{"compound": "Si dangling bond (backed by three C) with added OH near the interface of SiO2 on the polar faces of 4H-SiC (model 3)", "system": "interface 1 (SiO2 on the silicon face, (0001), of 4H-SiC), 0.7 Å into the 4H-SiC", "method": "r2SCAN meta-GGA", "remark": "one site in one model; the site was built around H, so may be tight; a lower structure may be missing; its depth differs with its charge; not checked against measurements", "passivation reaction energy (negative if exothermic) exchanging atoms with O2 molecules and H2 molecules (Fermi level at mid-gap of 4H-SiC) [eV]": -5.10, "passivation reaction energy (negative if exothermic) from H2O, releasing 1/2 H2 (Fermi level at mid-gap of 4H-SiC) [eV]": -2.61}